crystal; symmetry; functional; result
strontium lead sulfide (SrPbS2); P4/mmm, #123; r²SCAN + spin-orbit coupling; "valence-band spin splitting 0.00 meV; coefficient α of the SOC-induced valence-band spin splitting 0.00 eV Å; spin-splitting energy ΔE (CB) 0.00 meV; CB spin-splitting coefficient α 0.00 eV Å"
YIrAs; P-62m; DFT (r2SCAN); calculated band gap including spin-orbit coupling 0.00 eV
potassium sodium thorium fluoride (K2NaThF8); Pmmm, #47; r²SCAN shifted to the HSE06 gap; "absorption threshold for vertical transitions at α = 1 μm⁻¹ 4.90 eV; calculated absorption onset relative to the band gap 0.96 eV; absorption threshold for vertical transitions at α = 10 μm⁻¹ 5.38 eV; direct absorption coefficient at 589 nm 0.00 per μm; η_max of an ideal 0.5 μm thick solar cell (direct transitions only) 0.0 %"
intermetallic CrRh4Ir; Cmmm, #65; DFT (r2SCAN); average volume per atom 13.6 Å³/atom
C14H20CuN10O8; P-1, #2; r²SCAN+rVV10; "m*_DOS (electrons) 15 mₑ; Nc at room temperature 1.4e+21 per cm³; energy difference from the first conduction band to the next with the same spin 1.87 eV; energy separation to the opposite-spin conduction band minimum 1.87 eV; effective mass of holes 13 mₑ; m*_DOS,h 7.4 mₑ"
ordered Ba0.4Sr0.4Ca0.2; Immm, #71; DFT (r2SCAN); average volume per atom 56.8 Å³/atom
SrYAgSe3; Pnma; r²SCAN+rVV10; conduction-band effective mass 0.73 mₑ
intermetallic TiNbNi; Fddd, #70; DFT (r2SCAN); "Drude plasma frequency 2.51 eV; rms band velocity at the Fermi level 1.97 ×10⁵ m/s; product of electrical resistivity ρ and carrier mean free path λ 16.9 ×10⁻¹⁶ Ω m²; lowest Drude plasma frequency 2.20 eV; ħω_p (max) 2.75 eV; ρλ product along the best axis 14.8 ×10⁻¹⁶ Ω m²"